Crystal	Case	Theory	Remark	Kinetic energy of the scattered He [eV]	Retained energy fraction of reflected He [%]	θ_out of reflected He w.r.t. the surface normal [degrees]	Scattering angle θ of reflected helium (from the direction of incidence) [degrees]
Si(100)-(2×1):Cl with one Cl per dimer Si atom	one impact of a neutral 25 eV He atom, normal incidence, aimed 0.1 Å from the highest Si atom, on a line passing 0.75 Å from an Cl 1.9 Å above the top and 0.10 Å from an Si at the top, slab at 0 K	r2SCAN molecular dynamics	not checked against measurements; one trajectory, not a mean	9.60	38.4	20	160